C₁₀H₁₀Cl₄N₂Pt (C2/m, #12) was studied in evGW0@r2SCAN, where its theoretical min. direct gap equals 3.198 eV.

Within PBEsol, silicon(IV) oxide (P2₁/c, #14) (biaxially strained by -1% in the (001) plane) is found to have a distance from Si to its farthest first-shell neighbor of 1.626 Å and an out-of-plane strain normal to (001) of -0.022 %.

B2 Fe1 W1 (Pnma, #62) was studied in LDA, where its DOS within ~0.4 eV of EF equals 0.472 states/eV per atom.

Within r2SCAN, Fe2PtB2 (P4/mbm) (remark: doubtful) is found to have a M_orb for the most magnetic atomic species of 0.040 μ_B.